At the RPBE ΔSCF on r2SCAN+rVV10 geometries level, a C atom (in C6H14NSi; bonded to H, N and 2 C; one of 2 alike) of reacted SiH3(NiPr2) (split into C6H14NSi (on Ir) and 3 × H (on Ir)) on clean Ir(111) (surface concentration Γ = 0.98 nm⁻²) (remark: not checked against measurements; other products may be lower; the hole is probably overscreened in this small cell; a charge-transfer final state, so the main line may lie higher) shows a core-level C 1s binding-energy shift (relative to C bonded to H, N and 2 C in gaseous SiH3(NiPr2), after adding the adsorbate-free surface's work function) of -0.04 eV.